Computed values

According to LAK on r2SCAN geometries, Si-substituted BP (F-43m, 1.56% Si occupancy on the P site, 6.7×10²⁰ cm⁻³) (periodic array of neutral dopants, at the undoped r2SCAN lattice, no spin-orbit coupling) (remark: the same calculation in HSE06 missed its lab check) has a hole effective mass from the plasma frequency of 0.420 m0 and a plasma energy E$_p$ without background dielectric screening of 1.48 eV. According to TASK on r2SCAN geometries, GaP (F-43m) with Be on 3.12% of the Ga sites (7.7×10²⁰ cm⁻³) (periodic array of neutral dopants, at the undoped r2SCAN lattice, no spin-orbit coupling) (remark: the same calculation in HSE06 missed its lab check) has a hole effective mass from the plasma frequency of 0.442 m0 and a plasma energy E$_p$ without background dielectric screening of 1.55 eV.